According to PBE+D4, cubic perovskite AlLaO3 (-2% uniaxial strain parallel to [110]) (remark: doubtful) has a reciprocal of the direction-averaged inverse hole effective mass of 0.864 m_e.
At the DFT-LDA level, ordered InCl0.5I0.5 in Amm2, orthorhombic (-1.5% uniaxial strain parallel to [010]) shows a reciprocal of the direction-averaged inverse hole effective mass of 0.216 m_e, a strain energy per atom of 0.339 meV/atom and a uniaxial stress (tension positive) of -0.236 GPa.
At the GGA-PBEsol level, a sheet of Zr3Cl4F2 (+1.5% uniaxial strain in its plane, at right angles to a shortest lattice vector, other dimensions held) shows a reciprocal of the direction-averaged inverse hole effective mass of 0.513 m_e, a strain energy per atom of 1.681 meV/atom and a uniaxial membrane stress (negative in compression) of 1.368 N/m.
According to PBEsol+D3, B2NP in P-4m2 (remark: doubtful: the gap is so narrow that the bands may be inverted) has a reciprocal of the direction-averaged inverse hole effective mass of 0.234 m_e.